Calculated properties

formula, space group, functional, remark, alloy formation enthalpy from the Fm-3m parent compounds ZrAu2Al and ZrPd2Al [meV/atom]
ZrPdAuAl, "Imm2, No. 44", DFT-LDA, doubtful: it includes the strain energy of another functional's geometry, -7.119